Calculated properties

GGA-PBEsol run on B20 nickel monosilicide, (001) facet, 4.5 Å thick film finished: workfunction = 4.8 eV; vs experiment: NiSi (Pnma): work function 4.82 eV
GGA-PBEsol run on IrAl3 in P63/mmc, #194, (11-20) facet, 4.3 Å thick film finished: workfunction = 4.6 eV
GGA-PBEsol run on ZrS, (10-10) film, about 12 Å thick, with Se for the outermost S finished: workfunction = 3.9 eV
GGA-PBEsol run on InSn in C2/m, #12, (010) facet, 9.9 Å thick film finished: workfunction = 4.0 eV
GGA-PBE run on ordered Ta0.5Nb0.5N in Imm2, #44, (100) facet, 7.4 Å thick film finished: workfunction = 4.2 eV
PBE+D3(BJ) run on ordered In0.5Ga0.5Te, Pb_Ga defect in a sheet, 1/9 substitution finished: workfunction = 4.6 eV
GGA-PBE run on Zr2NbC2N in P-3m1, #164, (10-10) facet, 11.2 Å thick film finished: workfunction = 3.6 eV
GGA-PBEsol run on HfSeTe, neutral Te vacancy in a sheet, 48-atom cell (remark: doubtful) finished: workfunction = 4.7 eV
GGA-PBEsol run on WC-type molybdenum mononitride, (11-20) facet, 5.7 Å thick film finished: workfunction = 4.3 eV; vs experiment: MoN (phase not stated): work function 5.33 eV (capacitor top electrode material)
RPBE run on Na2CuO2 in Immm, (010) surface, 6.8 Å film (remark: doubtful) finished: workfunction = 2.5 eV
GGA-PBEsol run on HfTa2C3 in P-3m1, #164, (10-10) facet, 5.5 Å thick film finished: workfunction = 4.6 eV
GGA-PBEsol run on ZrNiSi2 in Pmn21, (100) surface, 5.8 Å film finished: workfunction = 4.2 eV